Computed values

cubic cobalt(II,III) sulfide (Fd-3m, no. 227), +1% biaxial strain parallel to (001)
functional: PET-MAD-S 1.6 (machine-learned potential)
strain-induced change in total energy: 2.147 meV atom⁻¹
average in-plane stress (tensile positive): 2.384 GPa

zinc-blende GaSb (F-43m)
functional: DFT (PBE)
atomic volume: 30.0 Å^3/atom